First-principles data

* Sc2Au3Ag (P4mm): HSE06 (remark: doubtful: it includes the strain energy of another functional's geometry) enthalpy of formation -0.75 eV atom⁻¹
* Sr3Pd6Sn3AsP2 (Fmm2): r2SCAN density ρ 7.320 g/cm3, mean nearest-neighbor separation 2.658 Å, unit cell dimension a 6.371 Å, b lattice parameter 19.13 Å, lattice constant c 10.38 Å, P–neighbour distance averaged over the 5 closest atoms 2.474 Å
* Sn3PtS7Te (R3m), neutral V_S defect (site 2 of 3), 24 atoms per supercell, pure elements as reference: r2SCAN formation energy 1.64 eV
* ordered InP0.2As0.4Sb0.4(100) surface (Imm2), 8.8 Å thick film: LDA VBM depth below vacuum 4.95 eV
* SrPdNiZn (R3m), neutral Pd-on-Ni antisite, 32-atom cell: HSE06 average DOS within approximately ±0.4 eV of the Fermi level 0.321 states/eV per atom
* HfTiNiSi2(100) surface (I-4m2), 5.7 Å thick film: r2SCAN electron work function 4.08 eV
* CsRbPtC2 (P3m1), neutral V_Cs defect, 30-atom supercell: r2SCAN net spin magnetization integrated over the cell 1 Bohr magnetons, largest local spin magnetic moment μ_spin 0.094 Bohr magnetons
* BaSr2AlO4F (I4/mcm), Bi substituting for Sr, 1 in 8: MACE-MPA-0 (machine-learned potential) substitution energy 5.17 eV
* Ti5Co4Al(101) surface (P4/mmm), 11.3 Å thick film: EAM (force field) γ_surf 1.70 J/m2
* Y3Ge2Si2 (C2/m): PET-OMat-S (machine-learned potential) Voigt–Reuss–Hill shear modulus 41.98 GPa, modulus of elasticity (Hill average) 107.0 GPa, Poisson's ratio (Hill) 0.275, polycrystalline longitudinal sound velocity 5.093 km/s, vt (polycrystal) 2.839 km/s, θD from elastic constants 339.4 K
* Cu3Sn (P6_3/mmc), Mn_Cu defect, 16.7% Mn substitution: r²SCAN+rVV10 average DOS within approximately ±0.4 eV of the Fermi level 0.309 states/eV per atom, spin polarisation in the vicinity of the Fermi level -17.95 %, net spin magnetization integrated over the cell 4.107 Bohr magnetons, largest local spin magnetic moment μ_spin 3.952 Bohr magnetons
* CsNa2Bi (Pmmn), neutral V_Cs defect, 32 atoms per supercell, pure elements as reference: r2SCAN formation energy 1.89 eV
* NiCu2Ru6 (Immm): PBEsol enthalpy of formation 0.14 eV atom⁻¹
* SrMo2Si2C (P4/mmm), P_C defect, substitution level 1/4: PBEsol average DOS within approximately ±0.4 eV of the Fermi level 0.513 states/eV per atom
* HfTa2Nb2 (R-3m), neutral Ta-on-Hf antisite, 35-atom cell: MGGAC average DOS within approximately ±0.4 eV of the Fermi level 1.291 states/eV per atom
* InGaSe2 (P3m1): HSE06@PBE computed energy gap 1.14 eV